Computed values

LaAu4Zn3 (P4/mmm)
functional: DFT-HSE06
V/N: 20.5 Å³/atom

In3Ga4Sb4As3 (R3m), biaxially strained by +3.6% in the (0001) plane
functional: DFT-r2SCAN
cell parameter a: 4.488 Å
unit-cell parameter c: 73.20 Å
theoretical density: 5.209 g/cc
average nearest-neighbor distance: 2.628 Å
shortest In nearest-neighbour distance: 2.640 Å
maximum first-shell In–neighbour separation r_max: 2.836 Å

Si2H2Cl4 (P2_1/c), at 6 GPa
functional: LDA (VWN)
calculated band gap: 3.87 eV

Au2InBi2 (P6_3/mmc), at 2 GPa
functional: DFT-PBEsol
V/N: 25.1 Å³/atom

Sc3CoSn3Ge2 (P-62m)
functional: DFT-HSE06
calculated band gap: 0.00 eV

FeC4O4 (Ibam), +1% uniaxial strain along [100]
functional: MS-PBEl
m_h* (harmonic average over directions): 3.411 m0

CsK4LiBi2 (P3m1)
functional: MACE-MPA-0 (machine-learned potential)
V/N: 44.6 Å³/atom

YScTe4 (C2/m)
functional: PET-OMAD-S (machine-learned potential)
modulus of rigidity (Hill average): 25.55 GPa
E_VRH: 65.56 GPa
max. Γ phonon freq. (computed cell): 207.8 cm-1
energy difference ΔE with respect to the C2/c ordered configuration: -2.212 meV/atom
Poisson's ratio ν_H in the Hill approximation: 0.283
polycrystalline P-wave velocity: 3.617 km/s

UMo4Al8 (I4/mmm)
functional: r2SCAN+SOC
calculated band gap: 0.00 eV

Ti2Cu3Ag3 (Pmm2), biaxially strained by -1.2% in the (001) plane
functional: DFT-PBEsol
DOS within ~0.2 eV of E_F: 0.690 states/eV per atom
elastic strain energy: 3.694 meV/atom
mean in-plane stress σ_∥ (positive = tensile): -2.946 GPa

SrY2S3 (P-3m1), P3m1 site ordering, fraction of unlike pairs = 33%
functional: HSEsol
remark: doubtful: a label or description may not fit the structure that was computed
DOS within ~0.4 eV of E_F: 0.293 states/eV per atom

AsOF (P2_1)
functional: rev-vdW-DF2
V/N: 16.5 Å³/atom